DFT results

hybrid DFT (HSE06) predicts that interstitial N in ZrO2 [Pca21] (remark: a lower state may be missing; this method missed its lab check on levels) has a luminescence band width at 300 K for capture of a hole by the defect with charge -1 of 0.78 eV.

binary-encounter-Bethe (BEB) theory on Hartree-Fock orbitals with an ωB97M-V threshold gives gaseous AlH2(hmds) (name: (bis(trimethylsilyl)amido)dihydridoaluminium) (remark: not checked against measurements) a maximum total electron ionization cross section σ_max of 28.6 Å² and an electron kinetic energy at the ionisation cross-section peak (E_peak) of 70 eV.

r2SCAN on r2SCAN+rVV10 geometries predicts that a Cl atom (in ClH2Si; bonded to Si) of the adsorbed product of the step SiH2Cl2 → SiH2Cl* + Cl* on pristine molybdenum (110) substrate (adsorbed at a surface density of 0.89 × 10¹⁴ per cm²) (remark: the product may have lower forms) has a ground-state partial charge on Cl from Bader analysis of -0.74 e, a net Bader charge of the core-ionized chlorine atom, core-hole charge included of -0.06 e and a gain in QTAIM electron population of the adsorbate due to the core hole (exaggerates the charge transfer) of 0.70.

binary-encounter-Bethe (BEB) theory on Hartree-Fock orbitals with an ωB97M-V threshold gives gaseous CHF2O (name: difluoromethoxy radical) (remark: not checked against measurements) a total electron-impact ionization cross section Q_ion(200 eV) of 4.49 Å², a total electron-impact ionization cross section Q_ion(500 eV) of 3.00 Å² and a total electron-impact ionization cross section Q_ion(1000 eV) of 1.92 Å².

LAK + Boltzmann transport with a constant mean free path gives B19 PtMo (at the r2SCAN equilibrium geometry, lattice constants ordered b < a < c) (remark: the same calculation in r2SCAN missed its lab check; so anisotropic that a polycrystal's value can lie far from the mean) a weak-field ordinary Hall coefficient at 295 K with the magnetic field along the a axis of 2.32 ×10⁻¹⁰ m³/C, a low-field ordinary Hall constant at 295 K for a field applied along the b direction (positive if hole-like) of 2.65 ×10⁻¹⁰ m³/C, a normal Hall coefficient at 295 K in a weak magnetic field parallel to c (negative for n-type conduction) of 0.623 ×10⁻¹⁰ m³/C and an ordinary Hall coefficient R_0 in the weak-field limit at 295 K, averaged over directions (negative for electron-like carriers) of 1.86 ×10⁻¹⁰ m³/C.

scalar-relativistic ωB97M-V predicts that a free pair of neutral boron and barium atoms (lowest state found, E(AB) − E(A) − E(B)) (remark: not checked against measurements) has a V(r = 0.15 Å) of 9151.3 eV, a V(r = 0.2 Å) of 5306.9 eV, a V(r = 0.25 Å) of 3293.6 eV, a V(r = 0.3 Å) of 2171.9 eV, a V(r = 0.35 Å) of 1514.2 eV and a V(r = 0.4 Å) of 1100.4 eV.

DFT (r2SCAN) gives an O atom (bonded to 1 In, 2 Ga and 1 Zn; to 1 In, 1 Ga and 1 Zn without the defect; 3.07 Å from the defect) at an O vacancy (charge +2; the missing O was bonded to 1 In, 1 Ga and 2 Zn; nearest metals Zn at 1.6 Å, In at 2.3 Å, Zn at 2.3 Å, Ga at 2.7 Å and In at 3.4 Å) in amorphous InGaZnO4 cooled from the melt at 270 K/ps (remark: not checked against measurements; a learned potential made the glass; without the cell's charged background, about 0.2 eV higher per unit of positive charge; with the core hole its sign may differ) an initial-state chemical shift of the O 1s binding energy from its mean in the defect-free film of 0.35 eV and an O 1s BE shift (initial state only, same atom, defective minus pristine) of 0.13 eV.

DFT (r2SCAN) gives C on Si's site next to Zr on Si's site in alpha-quartz SiO2 [P3221] (charge 0, C1 symmetry, local vibrational mode: the 3rd highest of 5, in a phonon gap) (remark: its lab check passed, but had no case like this; the structure may be metastable in r2SCAN) a vibrational frequency in the harmonic approximation of 981 cm-1.

scalar-relativistic r2SCAN gives a free pair of neutral cobalt and yttrium atoms (lowest electronic state found, classical scattering, repulsive part of the potential, Co projectile on a stationary Y target, lab-frame energy) (remark: not checked against measurements) a −(1/N)(dE/dx)_n at E = 166 eV of 284 eV Å², a −(1/N)(dE/dx)_n at E = 499 eV of 557 eV Å², a −(1/N)(dE/dx)_n at E = 1663 eV of 1070 eV Å² and a −(1/N)(dE/dx)_n at E = 4989 eV of 1680 eV Å².

rev-vdW-DF2 gives MnP-type PdSi a minimum Pd-Pd distance of 2.906 Å, a shortest palladium-silicon distance of 2.448 Å and a minimum Si-Si distance of 2.798 Å.

RPBE//rev-vdW-DF2 predicts that the NH2–TiSi2(131) adsorption system (Strukturbericht C54 substrate, Si/Ti termination, Miller indices in the a < b < c setting) (remark: the same calculation in rev-vdW-DF2 missed its lab check) has a ΔE_form (ref. NH3(g) and H2(g)) of -0.63 eV.

r2SCAN+rVV10 gives a wurtzite Al0.67Sc0.33N(0001) thin-film capacitor with its top and bottom Al(111) electrodes shorted together (8 cation planes thick, ordered alloy with zigzag chains of the rarer cation, fcc Al strained to fit the film, abrupt single-domain model, with 1/3 O added for each outermost cation at its top interface, polarized toward the top interface) (remark: not checked against measurements; an electrode reconstructed; an electrode reconstructed in the reference capacitor) a shift in the top-electrode electron injection barrier, referenced to the stoichiometric interface of -0.36 eV.